First-principles data

[r2SCAN] Be2Sn2As3P [C2]: maximum directional lattice thermal conductivity at 300 K from the Boltzmann transport equation with r2SCAN = 24.91 W/m-K
[r2SCAN] Cu₂Ga₂Se₃Te [C2, #5]: maximum directional lattice thermal conductivity at 300 K from the Boltzmann transport equation with r2SCAN = 7.61 W/m-K
[r2SCAN] LaCoN3 [C2/m]: maximum directional lattice thermal conductivity at 300 K from the Boltzmann transport equation with r2SCAN = 4.02 W/m-K, increase in κL from natural abundance to isotopically pure at 300 K in r2SCAN = 0 %
[r2SCAN] NaLiGa2Si4O12 [C2]: maximum directional lattice thermal conductivity at 300 K from the Boltzmann transport equation with r2SCAN = 5.32 W/m-K